First-principles data

formula & symmetry & functional & remark & result & measured \\
\hline
Ba2Ag2PSb & P-6m2 & MS2 & doubtful: it includes the strain energy of another functional's geometry & formation energy per atom -0.74 eV/atom & - \\
orthorhombic cadmium stannate & - & RPBE & - & conduction-band effective mass 0.11 m₀ & Cd2SnO4 (phase not stated): electron mass = 0.22 m_e (film, 2.8e+20 carriers per cm³, degenerate n-type, varies with carrier density) \\